{"formula": "NiCu", "sg": "Pnma, orthorhombic", "case": "(100)-oriented surface, 7.0 Å film", "xc": "HSEsol", "remark": "doubtful: it includes the strain energy of another functional's geometry", "surface formation energy [J/m²]": 1.57}
{"formula": "Fe3PtPd2", "sg": "Pmmm, orthorhombic", "case": "(110)-oriented surface, 4.3 Å film", "xc": "r2SCAN", "remark": "doubtful: it includes the strain energy of another functional's geometry", "surface formation energy [J/m²]": 1.75}
{"formula": "PtNi3Al4", "sg": "I4/mmm", "case": "(100) surface, 8.2 Å film", "xc": "PBEsol", "surface formation energy [J/m²]": 1.63}
{"formula": "La2AgP2O", "sg": "C2/m, monoclinic", "case": "(110)-oriented surface, 8.0 Å film", "xc": "PBEsol", "surface formation energy [J/m²]": 1.13}
{"formula": "RuPt3", "sg": "P4/mmm, tetragonal", "case": "(110)-oriented surface, 3.9 Å film", "xc": "PBEsol", "surface formation energy [J/m²]": 2.47}
{"formula": "La2PdGa10", "sg": "I4/mmm, tetragonal", "case": "(101)-oriented surface, 8.6 Å film", "xc": "r2SCAN", "surface formation energy [J/m²]": 0.94}
{"formula": "GaAlNAs", "sg": "P2221, orthorhombic", "case": "(110)-oriented surface, 10.7 Å film", "xc": "PBEsol", "surface formation energy [J/m²]": 0.40}
{"formula": "RhPt2Zn3", "sg": "P4/mmm, tetragonal", "case": "(110)-oriented surface, 10.7 Å film", "xc": "HSE06", "remark": "doubtful: it includes the strain energy of another functional's geometry", "surface formation energy [J/m²]": 1.62}
{"formula": "MgMn2F6", "sg": "R-3", "case": "(0001) surface, 10.1 Å film", "xc": "PBEsol+U+SOC", "remark": "doubtful: it includes the strain energy of another functional's geometry", "surface formation energy [J/m²]": 0.12}
{"formula": "niobium(II) oxide", "sg": "Pm-3m, cubic", "case": "(110)-oriented surface, 9.9 Å film", "xc": "PBEsol", "surface formation energy [J/m²]": 2.74}
{"formula": "Ti2V2Ir", "sg": "I4/mmm", "case": "(101) surface, 11.9 Å film", "xc": "optPBE-vdW", "remark": "doubtful: it includes the strain energy of another functional's geometry", "surface formation energy [J/m²]": 2.54}
{"formula": "In5AsSb4", "sg": "I-4", "case": "(100) surface, 20.3 Å film", "xc": "MACE-MPA-0+D3(BJ) (machine-learned potential)", "surface formation energy [J/m²]": 0.67}
{"formula": "ScCoC2", "sg": "P4/nmm, tetragonal", "case": "(100)-oriented surface, 11.6 Å film", "xc": "HISS", "remark": "doubtful: it includes the strain energy of another functional's geometry", "surface formation energy [J/m²]": 2.36}
{"formula": "CaLa2Pd", "sg": "Pnma, orthorhombic", "case": "(001)-oriented surface, 9.6 Å film", "xc": "PET-OMAD-S (machine-learned potential)", "surface formation energy [J/m²]": 0.66}
{"formula": "YZnAsO", "sg": "R-3m, rhombohedral", "case": "(11-20)-oriented surface, 3.9 Å film", "xc": "r²SCAN+D3(BJ)-ATM", "surface formation energy [J/m²]": 0.98}
{"formula": "CdSnAsSb", "sg": "Cc, monoclinic", "case": "(010)-oriented surface, 9.0 Å film", "xc": "HSE06", "remark": "doubtful: it includes the strain energy of another functional's geometry", "surface formation energy [J/m²]": 0.45}
{"formula": "RbLiSe", "sg": "P4/nmm, tetragonal", "case": "(100)-oriented surface, 16.0 Å film", "xc": "LDA", "remark": "doubtful: it includes the strain energy of another functional's geometry", "surface formation energy [J/m²]": 0.45}
{"formula": "Co2ZnSi", "sg": "P4/mmm", "case": "(110) surface, 7.6 Å film", "xc": "r2SCAN", "surface formation energy [J/m²]": 2.08}
{"formula": "Sc2HfPd3Ge3", "sg": "Amm2, orthorhombic", "case": "(010)-oriented surface, 11.6 Å film", "xc": "PBEsol", "surface formation energy [J/m²]": 1.86}
{"formula": "La4Sn2O", "sg": "I4/mmm, tetragonal", "case": "(100)-oriented surface, 9.6 Å film", "xc": "MACE-MPA-0 (machine-learned potential)", "surface formation energy [J/m²]": 0.68}
{"formula": "Sc3BiS6", "sg": "P21/m, monoclinic", "case": "(010)-oriented surface, 5.6 Å film", "xc": "r2SCAN", "surface formation energy [J/m²]": 0.77}
{"formula": "Al5P2Sb3", "sg": "Imm2, orthorhombic", "case": "(100)-oriented surface, 8.3 Å film", "xc": "r²SCAN+SOC", "remark": "doubtful: it includes the strain energy of another functional's geometry", "surface formation energy [J/m²]": 0.69}
{"formula": "InAuNiSn", "sg": "C2/m, monoclinic", "case": "(010)-oriented surface, 6.2 Å film", "xc": "r2SCAN", "surface formation energy [J/m²]": 0.98}
{"formula": "Ti2NbPd8", "sg": "C2/m, monoclinic", "case": "(001)-oriented surface, 12.0 Å film", "xc": "optB88-vdW", "remark": "doubtful: it includes the strain energy of another functional's geometry", "surface formation energy [J/m²]": 2.02}